Calculated properties

## Hf5Ge3N in P6_3/mcm, neutral Ge vacancy, supercell of 36 atoms
PBEsol results
density of states within about 0.4 eV of the Fermi energy: 0.461 states/eV per atom

## Sr7Ca3 in P-1, (100) facet, 11.1 Å slab
optB88-vdW results
remark: doubtful: it includes the strain energy of another functional's geometry
surface energy: 0.5 J m-2